| Compound | Symmetry | Case | Method | Remark | Result |
|---|---|---|---|---|---|
| MoPt2Si3 | Pmc21 | neutral Mo interstitial, 24-atom cell | HSE06 | - | D(E) averaged from about 0.4 eV below to about 0.4 eV above E_F 0.200 states/eV per atom |
| TaSc2Ba3O9 | P-3m1, trigonal | neutral Sc antisite on the Ba site (ScBa) (site 1 of 2), 30-atom host supercell | r2SCAN | - | D(E) averaged from about 0.4 eV below to about 0.4 eV above E_F 0.431 states/eV per atom |
| Cr3Si | Pm-3n | Y substituting for Cr, 1 in 24 | r2SCAN | - | D(E) averaged from about 0.4 eV below to about 0.4 eV above E_F 0.657 states/eV per atom |
| GaTi2C | R3m, rhombohedral | substitutional B impurity at the C site (BC), sublattice concentration 1/7 | r2SCAN | - | D(E) averaged from about 0.4 eV below to about 0.4 eV above E_F 0.410 states/eV per atom |
| L12 Co3Ta | - | substitutional Zr impurity at the Co site (ZrCo), sublattice concentration 1/24 | HSE06 | - | D(E) averaged from about 0.4 eV below to about 0.4 eV above E_F 0.344 states/eV per atom |
| Sn3Ge7Si2 | P3m1 | Al substituting for Sn (next to 1 Ge and 3 Sn), 1 in 9 | r2SCAN | doubtful | D(E) averaged from about 0.4 eV below to about 0.4 eV above E_F 0.084 states/eV per atom |
| LaPt4Ag | F-43m | Au substituting for Ag, 1 in 4 | BLYP | - | D(E) averaged from about 0.4 eV below to about 0.4 eV above E_F 0.616 states/eV per atom |
| Rh | Fm-3m, cubic | - | rMS-RPBEl | - | D(E) averaged from about 0.4 eV below to about 0.4 eV above E_F 1.296 states/eV per atom |
| Sn2Pd4ScMg | R-3m, rhombohedral | neutral vacant Sn site (VSn), 32-atom host supercell | HSE06 | - | D(E) averaged from about 0.4 eV below to about 0.4 eV above E_F 0.341 states/eV per atom |
| monoclinic NbTe2 | - | substitutional Au impurity at the Nb site (AuNb) (site 2 of 2), sublattice concentration 1/9 | PBEsol | - | D(E) averaged from about 0.4 eV below to about 0.4 eV above E_F 0.469 states/eV per atom |
| Au6Cu2Ga | C2/m | - | HSE06 | - | D(E) averaged from about 0.4 eV below to about 0.4 eV above E_F 0.232 states/eV per atom |
| TaNb2MoAs8 | Pm | - | r2SCAN | - | D(E) averaged from about 0.4 eV below to about 0.4 eV above E_F 0.312 states/eV per atom; ΔE_mix vs. P2/m TaNbAs4 and P2/m NbMoAs4 7.233 meV/atom |
| Al2Zn2Ca | P4/nmm, tetragonal | substitutional Sn impurity at the Zn site (SnZn) (5-fold site), Sn doping level: 25% | PBEsol | - | D(E) averaged from about 0.4 eV below to about 0.4 eV above E_F 0.295 states/eV per atom |
| In5Se6 | C2/m, monoclinic | substitutional Cd impurity at the In site (CdIn) (site 2 of 3), sublattice concentration 1/15 | TM | - | D(E) averaged from about 0.4 eV below to about 0.4 eV above E_F 0.237 states/eV per atom |
| PtNiNb4 | P2/m, monoclinic | - | HSE06 | - | D(E) averaged from about 0.4 eV below to about 0.4 eV above E_F 0.622 states/eV per atom; ΔE_mix vs. Fmmm Nb2Pt and Fmmm Nb2Ni -11.93 meV/atom |
| Ti2LaBa2O7 | I4/mmm, tetragonal | neutral vacant O site (VO) (site 2 of 3), 24-atom host supercell | HSE06 | - | D(E) averaged from about 0.4 eV below to about 0.4 eV above E_F 0.256 states/eV per atom |
| cubic perovskite NbBaO3 | - | substitutional Sb impurity at the Nb site (SbNb), sublattice concentration 1/8 | r2SCAN | doubtful: the k-mesh, or the interpolation on it, may be too coarse | D(E) averaged from about 0.4 eV below to about 0.4 eV above E_F 0.312 states/eV per atom |
| CdI2-type HfTe2 | - | substitutional Mg impurity at the Hf site (MgHf), Mg doping level: 11.1% | rVV10 | - | D(E) averaged from about 0.4 eV below to about 0.4 eV above E_F 0.316 states/eV per atom |
| ZnNiPdBa | R3m, rhombohedral | substitutional Ca impurity at the Ba site (CaBa), sublattice concentration 1/8 | optB88-vdW | - | D(E) averaged from about 0.4 eV below to about 0.4 eV above E_F 0.562 states/eV per atom |
| Pt2Al3 | P-3m1 | In substituting for Al (6-fold site), 1 in 27 | HSE06 | - | D(E) averaged from about 0.4 eV below to about 0.4 eV above E_F 0.161 states/eV per atom |
| Cu3Au-type InPt3 | - | substitutional Au impurity at the Pt site (AuPt), sublattice concentration 1/24 | r2SCAN+rVV10 | - | D(E) averaged from about 0.4 eV below to about 0.4 eV above E_F 0.647 states/eV per atom |
| W2Ta2S3Se5 | P3m1, trigonal | neutral vacant W site (VW) (site 2 of 2), 48-atom host supercell | LDA | - | D(E) averaged from about 0.4 eV below to about 0.4 eV above E_F 0.510 states/eV per atom |
| GaCr4Nb | F-43m, cubic | neutral vacant Nb site (VNb), 24-atom host supercell | HSE06 | - | D(E) averaged from about 0.4 eV below to about 0.4 eV above E_F 0.529 states/eV per atom |
| Bi2AuY | C2/m, monoclinic | substitutional In impurity at the Au site (InAu), sublattice concentration 1/8 | PBEsol | - | D(E) averaged from about 0.4 eV below to about 0.4 eV above E_F 0.388 states/eV per atom |